Simulation summary

When delafossite LuAgO₂ (absolute temperature 300 K) is calculated with r²SCAN, the lattice thermal conductivity is 12 W/(m K), the isotopically pure lattice thermal conductivity is 12 W/(m K), the lattice thermal conductivity in 100 nm grains is 7.5 W/(m K), the lattice thermal diffusivity is 5.5 mm²/s, the isochoric heat capacity is 2.22 MJ/(m³ K) and the heat capacity weighted anharmonic linewidth percent of frequency is 2.3.
When ZnCrN₂ (Pna2₁) (absolute temperature 300 K) is calculated with r²SCAN, the lattice thermal conductivity (a) is 32 W/(m K), the lattice thermal conductivity (b) is 32 W/(m K) and the lattice thermal conductivity (c) is 31 W/(m K).
We ran r²SCAN on In₇GeIrO₈ (F4̄3m) (absolute temperature 300 K) and found that its lattice thermal conductivity is 5.5 W/(m K), its isotopically pure lattice thermal conductivity is 5.5 W/(m K), its lattice thermal conductivity in 100 nm grains is 3.0 W/(m K), its lattice thermal diffusivity is 2.5 mm²/s, its isochoric heat capacity is 2.25 MJ/(m³ K) and its heat capacity weighted anharmonic linewidth percent of frequency is 3.5.
We ran r²SCAN on Sr₂ScAlO₅ (Cmc2₁) (absolute temperature 600 K) and found that its lattice thermal conductivity (a) is 4.6 W/(m K), its lattice thermal conductivity (b) is 1.8 W/(m K) and its lattice thermal conductivity (c) is 1.8 W/(m K).
We ran r²SCAN+rVV10 on Zn₂SnSe₄ (I4̄) (absolute temperature 600 K) and found that its lattice thermal conductivity (a) is 3.0 W/(m K), its lattice thermal conductivity (b) is 3.0 W/(m K) and its lattice thermal conductivity (c) is 2.8 W/(m K).
We ran r²SCAN on Ca₂CdTeO₆ (P2₁/c) (absolute temperature 300 K) and found that its lattice thermal conductivity (a) is 2.4 W/(m K), its lattice thermal conductivity (b) is 2.5 W/(m K) and its lattice thermal conductivity (c) is 2.3 W/(m K).
When CoRu3 (P-6m2) (at 600 K) is calculated with r²SCAN (remark: metallic, and in good metals electrons carry most of the heat; by PBEsol, their part is 75 W/(m K) at 300 K; the lattice part leaves out scattering by electrons, so may be too high), the lattice thermal conductivity is 7.9 W/(m K), the isotopically pure lattice thermal conductivity is 8.7 W/(m K), the lattice thermal conductivity in 100 nm grains is 6.9 W/(m K), the lattice thermal diffusivity is 2.5 mm²/s, the isochoric heat capacity is 3.14 MJ/(m³ K) and the heat capacity weighted anharmonic linewidth percent of frequency is 1.2.
When NaTbO₂ (I4₁/amd) (absolute temperature 300 K) is calculated with r²SCAN, the lattice thermal conductivity (a) is 7.0 W/(m K), the lattice thermal conductivity (b) is 7.0 W/(m K) and the lattice thermal conductivity (c) is 5.8 W/(m K).
We ran r²SCAN on Na₅SnP₃ (P2₁/c) (absolute temperature 300 K) and found that its lattice thermal conductivity is 0.79 W/(m K), its isotopically pure lattice thermal conductivity is 0.79 W/(m K), its lattice thermal conductivity in 100 nm grains is 0.73 W/(m K), its lattice thermal diffusivity is 0.46 mm²/s, its isochoric heat capacity is 1.72 MJ/(m³ K) and its heat capacity weighted anharmonic linewidth percent of frequency is 4.3.
We ran r²SCAN on Nb₂Co₇ (Fmmm) (absolute temperature 600 K) (remark: metallic, and in good metals electrons carry most of the heat; the lattice part leaves out scattering by electrons, so may be too high) and found that its lattice thermal conductivity is 5.0 W/(m K), its isotopically pure lattice thermal conductivity is 5.0 W/(m K), its lattice thermal conductivity in 100 nm grains is 4.2 W/(m K), its lattice thermal diffusivity is 1.5 mm²/s, its isochoric heat capacity is 3.32 MJ/(m³ K) and its heat capacity weighted anharmonic linewidth percent of frequency is 1.5.
We ran r²SCAN on Li₆CuB₄O₁₀ (P1̄) (absolute temperature 600 K) and found that its lattice thermal conductivity (a) is 2.0 W/(m K), its lattice thermal conductivity (b) is 2.2 W/(m K) and its lattice thermal conductivity (c) is 2.3 W/(m K).
When WMoSe3S (P-6m2) (at 300 K) is calculated with r²SCAN+rVV10, the lattice thermal conductivity (a) is 68 W/(m K), the lattice thermal conductivity (b) is 68 W/(m K) and the lattice thermal conductivity (c) is 1.6 W/(m K).
When MgInGaSe₄ (I4̄) (absolute temperature 600 K) is calculated with r²SCAN+rVV10, the lattice thermal conductivity (a) is 2.0 W/(m K), the lattice thermal conductivity (b) is 2.0 W/(m K) and the lattice thermal conductivity (c) is 3.0 W/(m K).
We ran r²SCAN+rVV10 on Cu₂CdSnTe₂Se₂ (Fmm2) (absolute temperature 300 K) and found that its lattice thermal conductivity (a) is 4.4 W/(m K), its lattice thermal conductivity (b) is 4.1 W/(m K) and its lattice thermal conductivity (c) is 3.3 W/(m K).
When Cu₂CdSiTeSe₃ (Cm) (absolute temperature 300 K) is calculated with r²SCAN, the lattice thermal conductivity is 3.2 W/(m K), the isotopically pure lattice thermal conductivity is 3.3 W/(m K), the lattice thermal conductivity in 100 nm grains is 1.5 W/(m K), the lattice thermal diffusivity is 2.0 mm²/s, the isochoric heat capacity is 1.64 MJ/(m³ K) and the heat capacity weighted anharmonic linewidth percent of frequency is 3.3.
We ran r²SCAN on Ca₂ZrS₄ (Pbam) (absolute temperature 300 K) and found that its lattice thermal conductivity (a) is 2.0 W/(m K), its lattice thermal conductivity (b) is 1.7 W/(m K) and its lattice thermal conductivity (c) is 4.0 W/(m K).
When Ni(O2)F (C2221) (at 300 K) is calculated with r²SCAN+U (remark: metallic, and in good metals electrons carry most of the heat; the lattice part leaves out scattering by electrons, so may be too high), the lattice thermal conductivity is 2.2 W/(m K), the isotopically pure lattice thermal conductivity is 2.2 W/(m K), the lattice thermal conductivity in 100 nm grains is 1.9 W/(m K), the lattice thermal diffusivity is 0.68 mm²/s, the isochoric heat capacity is 3.19 MJ/(m³ K) and the heat capacity weighted anharmonic linewidth percent of frequency is 6.9.
When La3O3S (R-3) (at 600 K) is calculated with r²SCAN, the lattice thermal conductivity (a) is 4.6 W/(m K), the lattice thermal conductivity (b) is 4.6 W/(m K) and the lattice thermal conductivity (c) is 2.9 W/(m K).
When ZnNi₂IrO₆ (R3) (absolute temperature 300 K) is calculated with r²SCAN+U, the lattice thermal conductivity (a) is 7.4 W/(m K), the lattice thermal conductivity (b) is 7.4 W/(m K) and the lattice thermal conductivity (c) is 7.3 W/(m K).
We ran r²SCAN on La₂ScSbO₇ (Imma) (absolute temperature 600 K) and found that its lattice thermal conductivity is 2.0 W/(m K), its isotopically pure lattice thermal conductivity is 2.0 W/(m K), its lattice thermal conductivity in 100 nm grains is 1.7 W/(m K), its lattice thermal diffusivity is 0.70 mm²/s, its isochoric heat capacity is 2.80 MJ/(m³ K) and its heat capacity weighted anharmonic linewidth percent of frequency is 6.1.
We ran r²SCAN on Ca₃(SeO₄)(TeO₃)₂ (P2₁) (absolute temperature 300 K) and found that its lattice thermal conductivity (a) is 0.56 W/(m K), its lattice thermal conductivity (b) is 1.1 W/(m K) and its lattice thermal conductivity (c) is 0.96 W/(m K).
We ran r²SCAN+rVV10 on YBiTe3 (P21/m) (at 300 K) and found that its lattice thermal conductivity (a) is 1.0 W/(m K), its lattice thermal conductivity (b) is 2.0 W/(m K) and its lattice thermal conductivity (c) is 1.1 W/(m K).
We ran r²SCAN on Y3O3Se (R-3) (at 600 K) and found that its lattice thermal conductivity is 4.8 W/(m K), its isotopically pure lattice thermal conductivity is 4.8 W/(m K), its lattice thermal conductivity in 100 nm grains is 3.4 W/(m K), its lattice thermal diffusivity is 2.2 mm²/s, its isochoric heat capacity is 2.19 MJ/(m³ K) and its heat capacity weighted anharmonic linewidth percent of frequency is 2.8.
We ran r²SCAN on Ho₃ScO₆ (R3̄) (absolute temperature 600 K) and found that its lattice thermal conductivity is 5.8 W/(m K), its isotopically pure lattice thermal conductivity is 5.8 W/(m K), its lattice thermal conductivity in 100 nm grains is 3.6 W/(m K), its lattice thermal diffusivity is 2.0 mm²/s, its isochoric heat capacity is 2.81 MJ/(m³ K) and its heat capacity weighted anharmonic linewidth percent of frequency is 3.3.